DFT results

NiFeOF₃ (P4̄2₁m) was studied in r²SCAN+U, where its magnetization M equals 0.00 μB/atom.

KPt₂S₃ (R3̄m) was studied in HSEsol, where its calculated E_g (direct) equals 2.16 eV, its bandgap calculated with spin–orbit coupling (SOC) equals 2.08 eV, its ρ_calc equals 6.41 g/cc and its energy relative to the most stable decomposition products equals -49 meV per atom. Measurements on KPt2S3 (phase not stated) find a density of 6.44 g/cm³ (288 K).

Within vdW-DF-cx, Ca₂BrClF₂ (P4mm) is found to have a magnetization M of 0.00 μB/atom.

BeCoCl₄ (I4̄) was studied in r²SCAN+U (remark: the magnetic order is undecided), where its magnetization M equals 0.50 μB/atom.

hambergite (Be₂(BO₃)(OH)) was studied in HSE06, where its calculated E_gap equals 7.87 eV.

HfNi4B (P6/mmm) was studied in r²SCAN, where its ρ_calc equals 10.36 g/cc, its energy relative to the most stable decomposition products equals 64 meV per atom, its atomization energy per atom equals 5.63 eV/atom and its DOS at E_F equals 0.49 per eV per atom.

Within PBE, TaIr3 (P63/mmc) is found to have a ρ_calc of 20.84 g/cc, an atomization energy per atom of 8.21 eV/atom and a DOS at E_F of 0.37 per eV per atom. In experiments on TaIr3 (Pm-3m), the density is 20.6 g/cm³ (approximate).

Within r²SCAN+rVV10, NaNi2AlO6 (C2/m) is found to have a ρ_calc of 3.95 g/cc, an energy relative to the most stable decomposition products of -13 meV per atom and an atomization energy per atom of 4.94 eV/atom.